Computed values

We ran HSE06-D3(BJ)//r²SCAN+rVV10 on the etch step CH3Cl(g) → CH3 (on 1 Si) + Cl (on 1 Si) (CH3Cl breaking its C-Cl bond) on bare silicon (111) surface, 2×2 adatom–rest-atom reconstruction (1.54 nm² surface cell) (remark: not checked against measurements) and found that its adsorption energy before reaction (negative if bound) is -0.42 eV and its reaction energy (from the separated reactants to the product) is -3.51 eV. When the reaction O-GaMe2* + glycol → O-GaMe(OCH2CH2OH)* + CH4 (co-reactant's ligand exchange; following O-H* + GaMe3 → O-GaMe2* + CH4; the grafted Ga is bonded to one O and one OH of the surface) on hydroxylated α-cristobalite SiO₂(101) (single silanols, 4.9 OH/nm²) (1.63 nm² supercell) is calculated with r²SCAN+rVV10 (remark: not checked against measurements; includes a rearrangement of the surface), the adsorption energy before reaction (negative if bound) is -1.28 eV. When the reaction H2O → OH* + H* (dissociative adsorption) on clean buckled-dimer Ge(100)-p(2×2) (1.28 nm² surface cell) is calculated with HSE06-D3(BJ)//r²SCAN+rVV10 (remark: not checked against measurements), the adsorption energy before reaction (negative if bound) is -0.57 eV, the reaction energy (from the separated reactants to the product) is -0.90 eV and the reaction energy (from the separated reactants to the product, at the best site found) is -1.12 eV. When the reaction N-ZrCl2(NH2)* + NH3 → N-ZrCl(NH2)2* + HCl (co-reactant's ligand exchange; following N-H* + ZrCl4 → N-ZrCl3* + HCl and then N-ZrCl3* + NH3 → N-ZrCl2(NH2)* + HCl; the grafted Zr is bonded to one N and three NH2 of the surface) on β-Si₃N₄(0001) slab with 6.0 NH₂ and 6.0 NH surface sites per nm² (1.50 nm² supercell) is calculated with rev-vdW-DF2//r²SCAN+rVV10 (remark: not checked against measurements), the adsorption energy before reaction (negative if bound) is -0.47 eV, the reaction energy (from the separated reactants to the separated products) is 1.29 eV, the reaction energy (from the separated reactants to the adsorbed products, before desorption) is -0.39 eV and the desorption energy of the gaseous product is 1.69 eV.